Calculated properties

At the PBEsol level, Sb substituting for Si at the coincidence interface of tetragonal MoSi2(110) with Si-terminated 3C-SiC(111) (one solute atom per 0.71 nm², matched at 4:9 surface cells, rotated by 0.1°, SiC strained by -2% and -2.3%) (remark: the same calculation in r2SCAN missed its lab check; an idealized interface, with no sites tried inside the SiC; includes a transfer of charge that parted faces wouldn't have) shows a Rice-Wang strengthening energy per solute atom (positive = strengthening, negative = embrittling), solute remaining on the SiC surface of -2.29 eV.
At the LDA + Landauer transport level, Mn at the Σ11 (113)[1-10] symmetric tilt grain boundary in fcc Rh (substituting for Rh, 8.35 solute atoms per nm²) (remark: the same calculation in r2SCAN missed its lab check on pure metals' clean boundaries; what a magnetic solute adds depends strongly on the functional; may not be converged) shows a specific resistance, ↑ spin channel only of 0.529 fΩ m² and a spin-down specific resistance of 1.23 fΩ m².
At the PBEsol level, the ledge along [010] on the (100) surface terminated by the Al layer of NiAl (nickel monoaluminide) in Pm-3m (unreconstructed, one layer high, from the vicinal (201) surface with terraces 5.7 Å wide, lowest-energy edge termination in PBEsol at midway chemical potentials, whose least coordinated atom is Al with 8 neighbours, with 0.5 fewer Al atoms per period than the crystal and its terraces would have) (remark: such dipoles came out smaller than the few measured ones) shows a step-induced dipole moment μ per edge repeat (μ > 0 lowers the work function) of -0.164 D.
At the LDA level, tetragonal (P42/nmc) ZrO2 with La on 6.25% of the cation sites and Nb on 6.25% of the cation sites (clamped to the polar phase's (001) plane at 0% biaxial strain, in its own lowest orientation, one quasi-random Zr28La2Nb2O64 cell) (remark: the same calculation in r2SCAN+rVV10 missed its lab check) shows a mean static dielectric constant at fixed strain of 48.6, a static κ normal to the film at fixed strain, in-plane fourfold axis of 54.8, a smallest principal component of the clamped static dielectric tensor of 22.3, a median principal value of the static relative permittivity tensor, constant strain of 54.7 and a maximum principal static dielectric constant, strain-clamped of 68.7.